Calculated properties

scandium vanadium gallium arsenide ScVGaAs (Pmn2_1), at 12 GPa
functional: DFT (PBEsol)
first-shell As bond distance (max.): 3.142 Å
volume change: -7.866 %

vanadium ruthenium silicide VRuSi (P-62m)
functional: vdW-DF-C09
DOS within ~0.2 eV of EF: 1.129 states/eV per atom
spin polarisation near the Fermi level: 18.47 %
maximum local spin moment: 0.584 μ_B